First-principles data

InTa3O9(001) (#11), 2 O termination above In by r²SCAN -> position of filled surface states above the valence band edge 0.23 eV, direction-averaged surface stress (tensile positive) -2.1 N/m
orthorhombic perovskite lanthanum gallium oxide(011), half a layer of O termination above half a layer of Ga, half a layer of O and LaO by r²SCAN -> position of filled surface states above the valence band edge 0.55 eV, depth of empty surface states below the conduction band minimum 0.40 eV, direction-averaged surface stress (tensile positive) 0.9 N/m
BaYAuTeSe2(001) (#63), half a layer of BaAuTe termination above Se by r2SCAN+rVV10 -> position of filled surface states above the valence band edge 0.56 eV, direction-averaged surface stress (tensile positive) 0.0 N/m
Sb2F7(010) (#11), F termination above Sb by r2SCAN+rVV10 -> position of filled surface states above the valence band edge 0.17 eV, direction-averaged surface stress (tensile positive) 0.5 N/m
rhombohedral double perovskite lanthanum nickel manganese oxide(11-20), O termination above O and O by r2SCAN+U -> position of filled surface states above the valence band edge 0.11 eV, depth of empty surface states below the conduction band minimum 0.41 eV, direction-averaged surface stress (tensile positive) 1.1 N/m
Bi2MgO4 (C2/m), (31-2) surface, ending in Bi over O by r²SCAN -> position of filled surface states above the valence band edge 0.10 eV, direction-averaged surface stress (tensile positive) 0.2 N/m
UH12C8O6(001) (#2), half a layer of U termination above O by r2SCAN+rVV10 -> position of filled surface states above the valence band edge 0.39 eV, depth of empty surface states below the conduction band minimum 0.50 eV, direction-averaged surface stress (tensile positive) -0.3 N/m
ordered In0.25Ga1.75O3(01-1) (#2), 4 Ga termination above O by r²SCAN -> position of filled surface states above the valence band edge 0.34 eV, direction-averaged surface stress (tensile positive) -2.5 N/m
SmMg2H7(001) (#92), half a layer of H termination above Mg, H, SmH3, H, Mg, 2 H, Mg, H, SmH3, H, Mg, 2 H, Mg, H, SmH3, H, Mg and 2 H by r²SCAN (remark: 4f levels left out) -> position of filled surface states above the valence band edge 0.28 eV, direction-averaged surface stress (tensile positive) 0.0 N/m
pseudobrookite magnesium dititanate(100), MgTi2O5 termination above MgTi2O5 by r²SCAN -> position of filled surface states above the valence band edge 0.48 eV, direction-averaged surface stress (tensile positive) 2.1 N/m
Pr2Ti2O5S2(107) (#139), S termination above PrO, Ti, S, O, O, O, PrO and Ti by r²SCAN (remark: 4f levels left out) -> position of filled surface states above the valence band edge 0.31 eV, direction-averaged surface stress (tensile positive) 0.2 N/m
TiGe2O6(11-1) (#15), O termination above Ge by r²SCAN -> position of filled surface states above the valence band edge 0.35 eV, direction-averaged surface stress (tensile positive) 0.2 N/m